{"compound": "Cu3Se2", "space_group": "P-421m", "system": "(100) surface, 6.4 Å film", "method": "optB88-vdW", "remark": "doubtful: it includes the strain energy of another functional's geometry", "γ_surf [J/m2]": 1.1}
{"compound": "NiSi(0 1 0) surface", "space_group": "Pmmn", "system": "film 8.2 angstroms in thickness", "method": "PW91", "remark": "doubtful: it includes the strain energy of another functional's geometry", "γ_surf [J/m2]": 1.5}
{"compound": "PtPdGe₂(1 0 0) surface", "space_group": "Pmn2₁", "system": "film 9.1 angstroms in thickness", "method": "PET-OMat-S (machine-learned potential)", "γ_surf [J/m2]": 1.0}
{"compound": "GaAlPSb(112̄0) surface", "space_group": "P3m1", "system": "film 8.2 angstroms in thickness", "method": "r²SCAN", "remark": "doubtful: it includes the strain energy of another functional's geometry", "γ_surf [J/m2]": 0.5}
{"compound": "PdPt3", "space_group": "Pm-3m", "system": "(111) surface, 11.4 Å film", "method": "GGA-PBE", "γ_surf [J/m2]": 1.5}
{"compound": "In", "space_group": "I4/mmm", "system": "(100) surface, 16.8 Å film", "method": "LDA", "remark": "doubtful: it includes the strain energy of another functional's geometry", "γ_surf [J/m2]": 0.5, "observed": "In (I4/mmm): mean surface energy = 0.674 J/m² (high temperature, near melting point)"}
{"compound": "dhcp Ag(0001) surface", "system": "film 11.7 angstroms in thickness", "method": "PET-OMat-S (machine-learned potential)", "γ_surf [J/m2]": 0.7, "observed": "Ag (Fm-3m): mean surface energy = 1.1 J/m²"}
{"compound": "phi-AgIn₂(1 0 1) surface", "system": "film 11.2 angstroms in thickness", "method": "WC", "remark": "doubtful: it includes the strain energy of another functional's geometry", "γ_surf [J/m2]": 0.7}
{"compound": "TaW₂Mo₂(1 0 0) surface", "space_group": "C2/m", "system": "film 12.9 angstroms in thickness", "method": "PET-OMat-S (machine-learned potential)", "γ_surf [J/m2]": 3.4}
{"compound": "CdZn₂S₃(1 0 0) surface", "space_group": "I4̄m2", "system": "film 7.9 angstroms in thickness", "method": "LDA", "γ_surf [J/m2]": 0.7}
{"compound": "ordered In₀.₅Ga₀.₅As(112̄0) surface", "space_group": "P3m1", "system": "film 8.3 angstroms in thickness", "method": "r²SCAN", "γ_surf [J/m2]": 0.5}
{"compound": "Hf₂ZrC₃(101̄0) surface", "space_group": "P3̄m1", "system": "film 5.7 angstroms in thickness", "method": "optB88-vdW", "remark": "doubtful: it includes the strain energy of another functional's geometry", "γ_surf [J/m2]": 4.0}
{"compound": "ZrLi(1 0 0) surface", "space_group": "P4/nmm", "system": "film 9.0 angstroms in thickness", "method": "GGA-PBEsol", "γ_surf [J/m2]": 1.2}
{"compound": "ScTe₂Sb₃Se(112̄0) surface", "space_group": "R3m", "system": "film 6.2 angstroms in thickness", "method": "r2SCAN+D3(BJ)-ATM", "remark": "doubtful: it includes the strain energy of another functional's geometry", "γ_surf [J/m2]": 0.3}
{"compound": "ZnSiN2", "space_group": "P3m1", "system": "(11-20) surface, 9.2 Å film", "method": "GGA-PBE", "γ_surf [J/m2]": 0.9}
{"compound": "Pb4S2SeTe", "space_group": "C2/m", "system": "(100) surface, 14.1 Å film", "method": "r²SCAN", "γ_surf [J/m2]": 0.4}
{"compound": "L10-ordered MnGa(1 1 0) surface", "system": "film 3.8 angstroms in thickness", "method": "GGA-PBE", "γ_surf [J/m2]": 1.4}
{"compound": "PtSn₄(1 1 0) surface", "space_group": "Ccce", "system": "film 11.2 angstroms in thickness", "method": "SevenNet-l3i5 (machine-learned potential)", "γ_surf [J/m2]": 0.4}
{"compound": "Ga₂AlP₃(1 0 0) surface", "space_group": "Imm2", "system": "film 11.7 angstroms in thickness", "method": "PBE+D3", "remark": "doubtful: it includes the strain energy of another functional's geometry", "γ_surf [J/m2]": 1.0}
{"compound": "face-centered cubic Ru(0 0 1) surface", "system": "film 21.0 angstroms in thickness", "method": "PET-OMat-S (machine-learned potential)", "γ_surf [J/m2]": 3.0}
{"compound": "Ta2O5", "space_group": "Cmmm", "system": "(110) surface, 7.4 Å film", "method": "GGA-PBEsol", "γ_surf [J/m2]": 0.7}
{"compound": "Sc₃RuC₄(1 0 0) surface", "space_group": "Immm", "system": "film 4.9 angstroms in thickness", "method": "r²SCAN", "γ_surf [J/m2]": 2.3}
{"compound": "NiAs₂(0 0 1) surface", "space_group": "C2/c", "system": "film 13.1 angstroms in thickness", "method": "GGA-PBE", "remark": "doubtful: it includes the strain energy of another functional's geometry", "γ_surf [J/m2]": 1.0}
{"compound": "TaWGe2Si2", "space_group": "C2/m", "system": "(100) surface, 16.4 Å film", "method": "PET-OMAD-S (machine-learned potential)", "γ_surf [J/m2]": 1.8}